First-principles data

According to MACE-MPA-0+D3(BJ) (machine-learned potential), Hg2TeO4 in No. 13 has an energy of formation of -0.71 eV per atom. According to BEEF-vdW, Zr3NbPd2 in No. 123 (remark: doubtful: it includes the strain energy of another functional's geometry) has an energy of formation of -0.38 eV per atom. At the hybrid DFT (HSE06) level, Sr3Pd2Sn3 in C2/m (remark: doubtful: it includes the strain energy of another functional's geometry) shows an energy of formation of -0.76 eV per atom. According to hybrid DFT (HSE06), CuAlSe2 in No. 84 has an energy of formation of -0.73 eV per atom.